{"compound": "bare Ge(100), with buckled dimers (p(2×2))", "system": "surface Ge atom (bonded to 4 Ge, and to Al of the adsorbate; 1.6 Å below the adsorbate-free surface's top heavy atom) beside intact adsorbed AlMe3, coverage 0.78 per nm²", "method": "r2SCAN+rVV10", "remark": "at best metastable, as a reacted form is lower", "shortest bond length Ge-Ge [Å]": 2.48, "longest bond length Ge-Ge [Å]": 2.60, "bond length Ge-Al (to the adsorbate) [Å]": 2.69}